Calculated properties

* Ruddlesden-Popper Ba2SnO4 (I4/mmm): DFT-r2SCAN electron mass in the lightest direction 0.40 mₑ, electron mass in the heaviest direction 0.43 mₑ, electrons' distance to the next band at their edge 1.35 eV, electrons' least distance to the next band, among the states near their edge 1.11 eV, distance from the electrons' edge to the other spin's 0.00 eV, hole mass in the lightest direction 1.66 mₑ